Calculated properties

monoclinic CsMn$_2$NbWSi$_8$O$_{24}$ (P2) by r²SCAN => shear modulus 28 GPa, Young's modulus E 70 GPa